Cd$_{4}$Sn$_{4}$PNAs$_{6}$ [No. 1], on the lattice of Zn4Sn4PNAs6 by GGA-PBEsol -> mean nearest-neighbour (NN) spacing 2.389 Å
Ti4PbSiN2 [P-6m2] by GGA-PBEsol -> bulk modulus 161 GPa
CaPt$_{6}$B$_{2}$ [No. 191], at 3 GPa by r²SCAN -> volumetric change -1.589 %
Ca$_{3}$CoO [No. 221] by GGA-PBEsol -> average volume per atom 20.3 Å3/atom
Mg$_{4}$SSe$_{2}$Te [No. 21] by HSE -> calculated smallest direct gap 3.260 eV
CaMnAs [No. 129], at 4.5 GPa by GGA-PBEsol -> density of states N(E) averaged over approximately E$_{F}$ ± 0.2 eV 0.388 states/eV per atom, spin polarisation of the electronic states near the Fermi level 7.71 %, G$_{VRH}$ 55.73 GPa, E$_{Hill}$ 140.1 GPa, elastic stiffness constant C$_{11}$ 170.9 GPa, elastic stiffness constant C$_{12}$ 95.47 GPa
CTe$_{2}$ [No. 60], +1.6% biaxial strain in the (001) plane by HSE06+D3 -> average volume per atom 39.4 Å3/atom
La$_{2}$Pt$_{4}$InPb$_{3}$ [No. 115] by AM05 -> density of states N(E) averaged over approximately E$_{F}$ ± 0.2 eV 0.591 states/eV per atom
Ba$_{2}$Li$_{6}$In [No. 164], -3% uniaxial strain along [0001] by r²SCAN (remark: doubtful: the k-mesh, or the interpolation on it, may be too coarse) -> mean nearest-neighbour (NN) spacing 3.118 Å, distance from lithium to the closest atom in its first coordination shell 2.980 Å
YHBrI [No. 164] by PET-MAD-S 1.6+D3(BJ) (machine-learned potential) -> enthalpy of formation -1.75 eV/atom
BiIrTi6 [Pm-3, cubic], 6 GPa by r²SCAN -> density of states N(E) averaged over approximately E$_{F}$ ± 0.2 eV 0.978 states/eV per atom
BaPbMnO$_{4}$ [No. 107] by MS-PBEl -> hole effective mass m$_{h}$* harmonically averaged over directions 0.782 m0, largest single-site spin moment (m$_{max}$) 2.636 μ_B